{"compound": "zinc-blende ZnS", "space_group": "F-43m", "system": "interstitial Ta", "method": "DD-RSH-CAM", "remark": "a lower state may be missing; a charge may not be stable; a further charge may be stable; this method missed its lab check", "highest stable charge state [e]": 5}